Task: estimate the HISS result for N on O's site near the interface of amorphous SiO2 on amorphous InGaZnO4 (model 2) (1.5 Å into the amorphous InGaZnO4 from interface 1) (remark: one site in one model; shallow levels aren't counted; includes a wider rearrangement of the stack; a more oxidized form may be more stable).
Answer: stable charge state at the VBM of amorphous InGaZnO4 5 e

Task: estimate the r2SCAN meta-GGA result for N on O's site with added H near the interface of amorphous Al2O3 on amorphous InGaZnO4 (6.6 Å into the amorphous InGaZnO4 from interface 2) (remark: one site in one model; shallow levels aren't counted; the passivant doesn't stay bonded at the defect; includes a wider rearrangement of the stack; a more oxidized form may be more stable; its depth differs with its charge).
Answer: stable charge state at the VBM of amorphous InGaZnO4 6 e and stable defect charge for the Fermi level at the bottom of the conduction band of amorphous InGaZnO4 0.00 e